Simulation summary

[DFT-r2SCAN] Ar segregant at the Σ3 (112)[1-10] STGB in bcc Mo, areal solute density 1/0.73 nm⁻² (remark: only its sign was checked against measurements): ΔW_sep per solute atom (Rice-Wang), as-cleaved solute site, negative for embrittlement = -7.04 eV, change in work of separation per unit area (solute left in its as-cleaved position) = -1.55 J/m²